{"compound": "rock salt niobium monocarbide", "space_group": "Fm3̄m, no. 225", "method": "r²SCAN", "E_form [eV atom⁻¹]": -0.64, "measured": "formation enthalpy = -138.9 kJ/mol (298 K)"}
{"compound": "AuAgICl", "space_group": "Cc, no. 9", "method": "HSEsol", "E_form [eV atom⁻¹]": -0.28}
{"compound": "Mn₄CoN₅", "space_group": "I4/m, no. 87", "method": "r²SCAN", "E_form [eV atom⁻¹]": -0.43}
{"compound": "HfGeTe₄", "space_group": "Pmn2₁, no. 31", "method": "rev-vdW-DF2", "E_form [eV atom⁻¹]": -0.43}